r2SCAN+rVV10//rev-vdW-DF2 run on reaction cyclo[C(C(C)(CH2))CHCHC(CO)CHCH]* → cyclo[C(CC)CHCHC(CO)CHCH]* + CH2* on Ru(10-11) (remark: not checked against measurements) finished: reaction energy for separately adsorbed reactants and products = 0.05 eV
rev-vdW-DF2 run on NH2* → NH* + H* on Mo(110) (remark: not checked against measurements) finished: reaction energy for separately adsorbed reactants and products = -0.92 eV
HSE06-D3(BJ)//r2SCAN+rVV10 with a CCSD(T) cluster correction run on Si(111) with one H bonded to every outermost Si atom, etch step H(g) → H (on its neighbour Si), with none of the surface's bonds parted (the first reaction of H• near the Si-Si back bond of (*Si)3SiH), 1.15 nm² surface cell (remark: not checked against measurements) finished: reaction energy ΔEr from the isolated reactants to the product = -0.19 eV
rev-vdW-DF2//r2SCAN+rVV10 run on a-SiO2 slab with 4.1 surface OH per nm², reaction [C2H3O2]* + Zr(NMe2)4 → NMe2* + [C2H3O2]Zr(NMe2)3 (Zr(NMe2)4 = tetrakis(dimethylamido)zirconium) at a full inhibitor layer of acetic acid (bound by AcOH + OH* → C2H3O2* + H2O; 3.4 per nm²), 1.45 nm² supercell (remark: not checked against measurements; one patch of a glass that a learned potential made; the slab has a lower form) finished: E(adsorbed products) − E(separated reactants) = -1.36 eV, ΔE, separated reactants → separated products = -0.53 eV
RPBE//rev-vdW-DF2 run on reaction Rh(cyclo[CH2CH2CHCHCH2CHCHCH])(Cp)* → Rh(Cp)* + cyclo[CH2CH2CHCHCH2CHCHCH]* on Rh(111) (remark: this method puts whole depositions too far uphill; a bond is so stretched that an adsorbate may be little more than its pieces) finished: reaction energy for separately adsorbed reactants and products = -0.64 eV